We ran RPBE on rescaled r2SCAN geometries on interstitial Cl in platinum dialuminide (space group Fm-3m) (energetically preferred kick-out site, Cl on the Pt site with the Pt atom pushed off-lattice, Cl coordinated by 8 Al, Cl2 molecule as Cl source) (remark: not checked against measurements; the lowest interstitial has a host atom off its site, which may take a high barrier to reach; in the undisturbed crystal it would dissolve less, bind to vacancies much more strongly and perhaps move faster) and found that its dissolution energy neglecting zero-point vibrations is 0.84 eV and its dissolution energy with r2SCAN zero-point correction is 0.84 eV.
We ran r2SCAN on an Y atom occupying a Si lattice site in pentatitanium trisilicide (space group P63/mcm) (chemical potentials bounded by the elemental phases or spontaneous vacancy formation, competing compounds not considered) (remark: not checked against measurements) and found that its solution energy of Y under Ti-rich conditions, relative to bulk Y is 3.36 eV and its solution energy of Y under Si-rich conditions, relative to bulk Y is 5.53 eV.
We ran RPBE on rescaled r2SCAN geometries on N bound to the Co vacancy in cobalt monosilicide (space group P213) (N coordinated by 3 Si and 1 Co, vacancy formation energy included, N referenced to N2 gas and removed Co to elemental Co) (remark: not checked against measurements) and found that its dissolution energy neglecting zero-point vibrations is 3.74 eV and its dissolution energy with r2SCAN zero-point correction is 3.77 eV.
When Ar bound to the W vacancy in tungsten monocarbide (space group P-6m2) (Ar surrounded by 6 C and 7 W, including the cost of creating the vacancy, relative to gas-phase Ar and pure elemental W) is calculated with r2SCAN (remark: not checked against measurements), the dissolution energy neglecting zero-point vibrations is 14.01 eV and the ZPE-corrected solution energy is 14.06 eV.